DFT results

With r2SCAN on HSE06 geometries, we obtain for the Al_Hf-Al_Hf associate in ferroelectric orthorhombic hafnium(IV) oxide (charge -1, spin 1/2, about C1 symmetry, nucleus: Hf with 7 O at 2.03 to 2.30 Å, 2.2 Å from the atom with the most spin) (remark: this charge is never the stable one; the electron may be partly the host's own; the isotropic part lacks core polarization) an isotropic hyperfine coupling constant of ¹⁷⁷Hf of -11.4 MHz and a ¹⁷⁷Hf anisotropic hyperfine parameter b (A∥ = a + 2b) of -0.36 MHz.